* amorphous InGaZnO4 cooled from the melt at 3 K/ps, O atom (bonded to 2 In and 1 Ga at 1.85 to 2.13 Å), defect-free, quenched sample 2: HSE06 on r2SCAN geometries (remark: such values missed their lab check; a learned potential made the glass) oxygen-17 quadrupolar coupling C_Q 6.22 MHz